Compound; Space group; Functional; Wavelength of the reflectance dip [nm]; R_min at the reflectivity dip [%]
LaRu2P2; I4/mmm; DFT (r2SCAN); 570; 42
Au1 Cd2 La1 Pt1; I4mm; DFT (r2SCAN); 460; 38
Cd1 Ni4 Zr1; F-43m; DFT (r2SCAN); 530; 48
Ru4 Zn1 Zr3; P4/mmm; DFT (r2SCAN); 500; 48